Within DFT-PBE, BiGa2O6Sc in R3 is found to have an elastic constant C13 of 70.87 GPa, an elastic constant C33 of 184.5 GPa, an elastic constant C44 of 52.09 GPa, a Poisson's ratio (Hill average) of 0.309, a longitudinal speed of sound in a polycrystal of 5.565 km/s and a transverse speed of sound in a polycrystal of 2.926 km/s. Within DFT (LDA), RbBiF4 in R-3m is found to have an elastic constant C13 of 40.71 GPa, an elastic constant C33 of 78.35 GPa, an elastic constant C44 of 21.96 GPa, a Poisson's ratio (Hill average) of 0.328, a longitudinal speed of sound in a polycrystal of 3.981 km/s and a transverse speed of sound in a polycrystal of 2.015 km/s.